{"compound": "LiNaMoO4", "space_group": "I-4, tetragonal", "method": "r²SCAN", "static relative permittivity": 4.6}
{"compound": "SrAgTeCl", "space_group": "P4/nmm", "method": "PBEsol", "static relative permittivity": 14.8}
{"compound": "NaCl-type MgTe", "method": "PBEsol", "static relative permittivity": 23.1, "lab value": "MgTe (β, wurtzite, P63mc): static permittivity = 6.1"}
{"compound": "NH4At", "space_group": "P-43m, cubic", "method": "r2SCAN+D4", "static relative permittivity": 7.4}
{"compound": "Mg3Zn3GeO8", "space_group": "C2/m", "method": "PBEsol", "static relative permittivity": 13.2}
{"compound": "Ag2CdSiS4", "space_group": "Pmn21", "system": "-2.4% biaxial strain in the (010) plane", "method": "PBEsol", "remark": "doubtful", "static relative permittivity": 9.5}
{"compound": "Li2AlRhO4", "space_group": "P2/m, monoclinic", "method": "r²SCAN", "static relative permittivity": 15.1}
{"compound": "cubic spinel CdIn2O4", "system": "+2% biaxial strain in the (110) plane, other dimensions held", "method": "r²SCAN", "static relative permittivity": 11.3}
{"compound": "NaO2Cl", "space_group": "C2/c, monoclinic", "system": "+1% uniaxial strain along [001], other dimensions held", "method": "PBEsol", "static relative permittivity": 4.9}
{"compound": "PbTa2O6", "space_group": "C2/m, monoclinic", "method": "PBEsol", "static relative permittivity": 25.8, "lab value": "PbTa2O6 (orthorhombic): static permittivity = 300 (ceramic, 298 K, small-signal, approximate)"}
{"compound": "Rb2MgZnSTe2", "space_group": "Cm, monoclinic", "system": "on the lattice of K2MgZnSTe2", "method": "r²SCAN", "static relative permittivity": 8.1}
{"compound": "MgNaAgSnS4", "space_group": "I-4, tetragonal", "system": "+2.4% uniaxial strain along [001]", "method": "PBEsol", "static relative permittivity": 8.0}
{"compound": "Rb2PtSe2", "space_group": "Immm, orthorhombic", "system": "+3.6% biaxial strain in the (100) plane, other dimensions held", "method": "PBEsol", "static relative permittivity": 11.4}
{"compound": "InAsO4", "space_group": "I41/amd, tetragonal", "method": "PBEsol", "static relative permittivity": 11.0}
{"compound": "Cs4SeS5", "space_group": "Cm, monoclinic", "system": "on the lattice of Fr4SeS5", "method": "r²SCAN", "static relative permittivity": 7.6}
{"compound": "beta-Ge3N4", "space_group": "P63/m", "system": "-3% biaxial strain in the (10-10) plane", "method": "r²SCAN", "static relative permittivity": 9.5, "lab value": "Ge3N4 (phase not stated): static permittivity = 6.5 (film)"}